{"formula": "NbBr5", "sg": "P-1", "case": "on the r2SCAN+rVV10 structure", "experiment": "NbBr5 (phase not stated): band gap = 2.0 eV", "xc": "r2SCANh", "calculated energy gap [eV]": 2.4}